LAK on r²SCAN geometries run on amorphous In-Ga-Zn oxide (In:Ga:Zn = 3:1:1), Zn atom (bonded to 4 O; 2.77 Å from the defect) at an O vacancy (charge 0; the missing O was bonded to 1 In and 3 Zn; nearest metals In at 1.2 Å, Zn at 2.0 Å, Zn at 2.4 Å, Zn at 2.8 Å and Zn at 3.3 Å) (remark: such values missed their lab check; a learned potential made the glass) finished: ⁶⁷Zn quadrupolar coupling constant C_Q = 27.0 MHz
r²SCAN+rVV10 run on originally adsorbate-free amorphous InGaZnO₄ following an uptake of 0.9 HF per nm², 1.16 nm² slab cell (remark: from a provisional projection; one patch of a glass that a learned potential made) finished: mean ICOHP of the intact back bonds to Ga, In before the modification (surface O bonded to 1 H of the added atoms) = -6.38 eV, mean ICOHP of the intact back bonds to Ga, In after the modification (surface O bonded to 1 H of the added atoms) = -4.29 eV
GGA-PBEsol run on Au_3 cluster on the clean Ta-terminated θ-TaN(0001) surface, lowest-energy structure found, unreacted with the surface (remark: the same calculation in r2SCAN+rVV10 missed its lab check) finished: per-atom dissociation energy of the supported cluster into isolated adatoms = 0.00 eV, ΔE for detaching one adatom to infinite separation on the surface = 0.02 eV, formation energy per metal atom (reference: bulk metal) = -0.87 eV, E_bind per atom, free-atom reference (positive = stable) = 4.60 eV
PBEsol ΔSCF on r²SCAN geometries run on monoclinic HfO₂ (space group P2₁/c), complex of Al at the Hf position and Sn at the Hf position, charge -1, atom: Al with 6 O at 1.85 to 2.10 Å, part of the defect (remark: such values missed their lab check, which had only other elements) finished: Al 2p core-level binding energy shift relative to substitutional Al on the Hf site in charge state -1 = -0.05 eV
r²SCAN ΔSCF on r²SCAN+rVV10 geometries run on α-cristobalite SiO2(101) with 4.9 single silanols per nm², C atom (bonded to 2 H, C and Al; C-C 1.54 Å, C-Al 1.98 Å) of intact adsorbed Al(iBu)3, coverage 0.61 per nm² (remark: its lab check passed, but had no case like this) finished: C 1s binding energy (referenced to the vacuum level of the adsorbate-free surface, calibrated to one measured line) = 287.98 eV
rev-vdW-DF2 on r²SCAN+rVV10 geometries run on Ta single atom + V_Se(top) in free-standing GaSe monolayer (remark: not checked against measurements; the atom pulls one of the sheet's from its place; leaving the opening costs more) finished: ΔE‡ for passage through the sheet from the most stable site = 2.01 eV
PBEsol + Boltzmann transport run on Al-terminated P-3m1 Pt2Al3(0001) with a flat, clean surface, cut with its top layer 0.97 Å above the next (Pt) layer, primitive surface cell (remark: the same calculation in r2SCAN missed its lab check on pure metals) finished: diffuse scattering fraction 1 - p (0 for specular scattering) = 0.093, surface-scattering contribution to the resistivity–thickness product per surface, thick-film limit = 1.96 μΩ cm nm, 1 - p, unrelaxed (0 for a specular surface) = 0.087, Δρ·d per surface, thick-film limit, p = 0 = 21.18 μΩ cm nm
ωB97M-V//ωB97X-D3(BJ) run on the gas-phase ligand exchange TaBr5 + SiH2Cl2 → TaBr4Cl + SiH2BrCl finished: Eckart transmission coefficient for the highest-energy transition state at 100 °C = 1, Eckart transmission coefficient for the highest-energy transition state at 200 °C = 1, Eckart transmission coefficient for the highest-energy transition state at 300 °C = 1, Eckart transmission coefficient for the highest-energy transition state at 400 °C = 1
r²SCAN+rVV10 run on Si2Cl6 adsorbed on amorphous Al2O3 with 7.2 F per nm², coverage 0.90 per nm², intact (remark: one small patch, and a learned potential made the glass; the surface is metastable, as it has a lower form) finished: surface deformation energy = 0.08 eV, adsorbate preparation energy = 0.11 eV, interaction energy of the deformed adsorbate and surface = -0.95 eV, non-local dispersion part of the adsorption energy = -0.51 eV
RPBE run on Ag (space group Fm-3m) (remark: not checked against measurements) finished: squared Drude plasma energy = 77.8 eV²
optB88-vdW//rev-vdW-DF2 run on overlayer of I atoms on TiSi(210) (Si termination, b < c < a), slab cell with a surface area of 0.97 nm² (remark: not checked against measurements) finished: mean reaction energy per adsorbate for forming the adlayer from I2(g), at 1.0 nm⁻² = -1.60 eV, mean reaction energy per adsorbate for forming the adlayer from I2(g), at 3.1 nm⁻² = -1.65 eV, mean reaction energy per adsorbate for forming the adlayer from I2(g), at 4.1 nm⁻² = -1.67 eV, mean reaction energy per adsorbate for forming the adlayer from I2(g), at 5.1 nm⁻² = -1.58 eV, mean reaction energy per adsorbate for forming the adlayer from I2(g), at 6.2 nm⁻² = -1.52 eV, mean reaction energy per adsorbate for forming the adlayer from I2(g), at 7.2 nm⁻² = -1.47 eV
CCSD(T)//PBE0-D3(BJ) run on the gas-phase reaction AlH(CH3)F → AlHF + CH3 (remark: not checked against measurements) finished: enthalpy change for the reaction at 298 K = 347.3 kJ mol⁻¹
rev-vdW-DF2 run on MoF on N/Mo(110) at an N precoverage of 8.0 atoms/nm², slab cell with a surface area of 1.12 nm² finished: net adsorbate charge (Bader partitioning of the electron density) = 0.78 e, work function shift upon adsorption = -0.03 eV, highest harmonic vibrational frequency of the adsorbate = 642 cm^-1
GGA-PBEsol run on GaAs (space group F4̄3m), [100] tensile deformation with full transverse and shear relaxation finished: σ_true (tension, ε = 15%) = 12.5 GPa, σ_true (tension, ε = 17.5%) = 14.2 GPa, σ_true (tension, ε = 20%) = 15.6 GPa, σ_true (tension, ε = 22.5%) = 16.6 GPa, σ_true (tension, ε = 25%) = 17.5 GPa, σ_true (tension, ε = 27.5%) = 18.0 GPa
harmonic transition-state theory on optB88-vdW//rev-vdW-DF2 run on loss of one H atom from adsorbed RuH(PF₂)(PF₃)₂ to the Ru(0001) surface, leaving Ru(PF₂)(PF₃)₂* and H* (remark: the same calculation in rev-vdW-DF2 missed its lab check on barriers) finished: log₁₀ of the forward rate constant kf (s⁻¹) at 200 °C = 10.9, log₁₀ of the forward rate constant kf (s⁻¹) at 300 °C = 11.3, log₁₀ of the forward rate constant kf (s⁻¹) at 400 °C = 11.6, log10 of the reverse rate coefficient in s⁻¹ per surface site at 300 °C, for unit coverages of the reacting species = 11.5
PBEsol on HSE06 geometries run on diamond cubic Si (space group Fd-3m), C on Si's site next to interstitial Co, charge 0, spin 1/2, about C2v symmetry, nucleus: Si with 1 C at 1.99 Å, 1 Co at 2.37 Å and 3 Si at 2.44 to 2.46 Å, 2.37 Å from the atom with the most spin, mean of 2 alike (remark: the isotropic part lacks core polarization) finished: isotropic HFCC of ²⁹Si = 1.61 MHz, anisotropic HF interaction constant b for ²⁹Si (defined by A∥ = a + 2b) = -5.81 MHz
r²SCAN+rVV10 run on polar orthorhombic (Pca21) ZrO₂ with V on 12.5% of the cation sites and N on 6.25% of the anion sites, zero external stress, one Zr₂₈V₄O₆₀N₄ SQS supercell, one domain, index 1 for the long axis and 3 for the polar axis, pointing along P relative to fluorite (remark: not checked against measurements; the polar phase is strongly distorted; a more distorted form of the stress-free polar phase is lower) finished: C11 = 276 GPa, C22 = 366 GPa, C33 = 361 GPa, C23 = 136 GPa, C13 = 90 GPa, C12 = 120 GPa
ωB97M-V/SMD//B3LYP-D4 with 12 explicit outer waters run on the aqueous equilibrium H2S ⇌ HS⁻ + H⁺, ligand, in any protonation state: sulfide (remark: the method's mean absolute error on like measurements is 1.1 log units) finished: −log Ka at 25 °C = 5.5, standard reaction free energy ΔG° at 25 °C = 31.4 kJ mol⁻¹
PBE0-D3(BJ) run on gaseous Hf(NHMe)(NMe2)3 finished: permanent electric dipole moment = 0.37 D, HOMO eigenvalue = -5.71 eV, calculated E_gap (HOMO-LUMO) = 5.41 eV, ZPE = 779.0 kJ mol⁻¹, standard absolute molar entropy, 298 K = 613 J/(mol K), calculated harmonic wavenumber of the strongest IR absorption band = 2962 cm^-1
harmonic transition-state theory on rev-vdW-DF2 run on the reaction AlCpCl2* → AlCpCl* + Cl* on Al-terminated Al3Ta(110) (remark: this method missed its lab check on barriers) finished: log₁₀ of the forward rate constant kf (s⁻¹) at 200 °C = 8.3, log₁₀ of the forward rate constant kf (s⁻¹) at 300 °C = 9.1, log₁₀ of the forward rate constant kf (s⁻¹) at 400 °C = 9.7, log10 of the reverse rate coefficient in s⁻¹ per surface site at 300 °C, for unit coverages of the reacting species = 12.6, log10 of the probability of reaction per surface impingement from the gas at 300 °C = 0.0
PBEsol + Boltzmann transport with a constant mean free path run on Y3WB7 (space group Cmcm), r2SCAN structure, axes a < c < b (remark: not checked against measurements) finished: orbital MR (B ⊥ I, Bλ = 100 T nm, three-axis average) = 7.4 %, orbital MR (B ⊥ I, Bλ = 1000 T nm, three-axis average) = 210 %, longitudinal Lorentz-force magnetoresistance Δρ/ρ0 (three-axis mean, B × mean free path = 100 T nm) = 3.7 %, longitudinal Lorentz-force magnetoresistance Δρ/ρ0 (three-axis mean, B × mean free path = 1000 T nm) = 45 %
r²SCAN+rVV10 run on hydroxylated monoclinic ZrO2(-111), with 4.5 bridging OH per nm², tetrakis(dimethylamido)hafnium adsorbed on a full inhibitor layer of aniline (bound by aniline + OH* → C6H6N* + H2O; 2.3 per nm²), less one molecule per cell,, 1.33 nm² cell finished: shortest nitrogen–hydrogen distance, from the molecule to the surface = 2.11 Å, vertical position of the precursor's Hf atom relative to the topmost non-hydrogen atom of the unperturbed layer, positive above = 0.5 Å, net Bader charge of the adsorbed molecule = 0.05 e
RPBE ΔSCF on r²SCAN+rVV10 geometries run on clean C54 TiSi₂(001) surface, C atom (bonded to H, O and 2 C) of intact adsorbed AlMe2(OiPr), at a coverage of 0.64/nm² (remark: its lab check passed, but had no case like this; the thin slab distorts; the surface is metastable, as it has a lower form; a bond of the surface opens) finished: EB(C 1s) (EF = 0, calibrated to one experimental line) = 286.86 eV
PBE0-D3(BJ) run on gas-phase reaction IrCp(CO)(PMe3) → IrCp(CO) + PMe3 (remark: not checked against measurements; a ground state's spin is unsure) finished: bond dissociation energy at 298 K (as an enthalpy) = 304.6 kJ mol⁻¹, reaction entropy at 298 K and 1 bar = 183 J/(mol K)
scalar-relativistic PBE0 run on single gas-phase pair of neutral Li and Ti atoms, lowest state found, referenced to the free atoms (remark: not checked against measurements) finished: E_int at R = 0.3 Å = 688.1 eV, E_int at R = 0.35 Å = 474.1 eV, E_int at R = 0.4 Å = 336.7 eV, E_int at R = 0.45 Å = 246.7 eV, E_int at R = 0.5 Å = 186.2 eV, E_int at R = 0.6 Å = 113.6 eV
GGA-PBEsol run on theta-CuAl₂ (space group I4/mcm), S at the Cu position (remark: not checked against measurements) finished: algebraically smallest eigenvalue of Pij, the elastic dipole tensor (positive if the crystal expands) = 2.5 eV, P2, elastic dipole tensor eigenvalue with P1 ≤ P2 ≤ P3 (positive for expansion) = 3.2 eV, largest eigenvalue of the defect force-dipole tensor (positive when the defect expands the lattice) = 9.3 eV
HSE run on wurtzite AlN with In on 16.7% of the cation sites, with the dopants filling whole columns along c, stress-free, Al40In8N48 cell, single domain (remark: not checked against measurements) finished: C11 = 368 GPa, C12 = 136 GPa, C13 = 106 GPa, C33 = 360 GPa, C44 = 107 GPa
rev-vdW-DF2 run on the reaction Rh(acac)3* → Rh(CH3C(O)CHC(CH2)O)(acac)2* + H* on Rh(111) precovered with 1.3 acac per nm², 1.57 nm² cell, acac: acetylacetonate (remark: this method missed its lab check on clean surfaces' barriers; any barrier to entering the layer is left out) finished: ETS relative to the gas-phase reactant = -1.43 eV